Calculated properties

r2SCAN run on Cs2SiF6 (cesium hexafluorosilicate) in Fm-3m, (111) biaxial strain, ε = -2% finished: computed lowest direct bandgap = 8.189 eV
PBEsol run on TiNbSb in I4mm finished: elastic constant C13 = 92.44 GPa, elastic constant C33 = 308.1 GPa, elastic constant C44 = 80.95 GPa, ν (Hill average) = 0.269, polycrystalline longitudinal sound velocity = 5.696 km s⁻¹, polycrystalline transverse sound velocity = 3.204 km s⁻¹
PBEsol run on Sc3Au2In in P4/mmm finished: elastic constant C33 = 111.4 GPa, elastic constant C44 = 55.49 GPa, ν (Hill average) = 0.333, polycrystalline longitudinal sound velocity = 4.043 km s⁻¹, polycrystalline transverse sound velocity = 2.022 km s⁻¹, Debye temperature derived from elastic moduli = 249.4 K
MACE-MPA-0 (machine-learned potential) run on Cu4MnSi2S7 in C2 finished: Hill shear modulus = 30.23 GPa, VRH Young's modulus = 80.48 GPa, ν (Hill average) = 0.331, polycrystalline longitudinal sound velocity = 5.588 km s⁻¹, polycrystalline transverse sound velocity = 2.808 km s⁻¹, Debye temperature derived from elastic moduli = 356.1 K